At the AM05 level, a neutral vacant aluminum site (next to 2 As and 2 Sb) in ordered In0.5Al0.5As0.375Sb0.625 (space group Fmm2, #42) (pure-element reservoirs, 32-atom supercell) (remark: doubtful: it includes the strain energy of another functional's geometry) shows an E_f of 2.56 eV.